{"compound": "bare Rh(111)", "system": "surface Rh atom (bonded to 9 Rh, and to C of the adsorbate; 0.1 Å above the adsorbate-free surface's top heavy atom) beside intact adsorbed CF3, coverage 1.01 per nm²", "method": "r²SCAN+rVV10", "shortest bond length Rh-Rh [Å]": 2.69, "longest bond length Rh-Rh [Å]": 2.76, "bond length Rh-C (to the adsorbate) [Å]": 2.01}